We ran anisotropic Eliashberg theory in r²SCAN on tetragonal Nb2Te (space group P4/nmm) and found that its anisotropic Eliashberg T_c (r2SCAN) is 10.7 K.